Within LAK on r2SCAN geometries, an In atom (neighbours O at 2.14, 2.16, 2.25 and 2.27 Å; nearest metal Ga at 3.06 Å; 2.02 Å from the defect) with the most spin in its sphere at an O vacancy holding one H (charge 0; as H on metal; the missing O was bonded to 2 In and 1 Ga; nearest metals In at 2.0 Å, Zn at 2.2 Å, Zn at 2.6 Å, Zn at 2.7 Å and Ga at 2.9 Å) in amorphous InGaZnO4 generated with a cooling rate of 270 K/ps (remark: a learned potential made the glass; it may ionize in a larger cell) is found to have a s-projected atomic spin population (PAW sphere) of 0.199 electrons, an on-site p spin magnetisation within the PAW radius of 0.070 electrons and a d-orbital spin population in the atom's PAW sphere of -0.003 electrons.